First-principles data

According to DFT-HSE06, Hf2Ru2SiGe (P-6m2) (2 + 2 superlattice) has a V/N of 16.2 Å³ per atom.